When an O atom (bonded to 2 Ga and 1 Zn; 3.99 Å from the defect) at an O vacancy (charge +2; the missing O was bonded to 3 Ga and 1 Zn; nearest metals Ga at 1.9 Å, Ga at 2.3 Å, Zn at 2.5 Å, Ga at 2.8 Å and Ga at 3.0 Å) in amorphous Ga-Zn-O with Ga:Zn = 5:1 is calculated with LAK on r2SCAN geometries (remark: such values missed their lab check; a learned potential made the glass; includes a lasting rearrangement of the glass), the ¹⁷O NMR quadrupolar coupling parameter C_Q is 5.78 MHz.